Calculated properties

Within r2SCAN, ZnPdTeO6 [P-31c] is found to have an E_g (r2SCAN, no SOC) of 1.90 eV.
BaPb2BrF5 [P4/nmm] was studied in r2SCAN, where its E_g (r2SCAN, no SOC) equals 3.81 eV.
Rb4PbMg3F12 [Im-3m] was studied in r2SCAN, where its E_g (r2SCAN, no SOC) equals 6.20 eV.
K2CeSi6O15 [C2/c] was studied in r2SCAN, where its E_g (r2SCAN, no SOC) equals 2.63 eV.